compound	symmetry	system	functional	remark	A_iso(¹²¹Sb) [MHz]	anisotropic HFCC A_dip(¹²¹Sb) (with A∥ = A_iso + 2A_dip) [MHz]
C	Fd-3m	Sb on C's site, charge 0, spin 1/2, about C3v symmetry, nucleus: Sb with 7 C at 1.87 to 2.58 Å, part of the defect and with the most spin	r2SCAN on HSE06 geometries	the cell is far too small for this state; the isotropic part lacks core polarization; in a test radical the isotropic part was over 25% off the all-electron value	72.2	45.0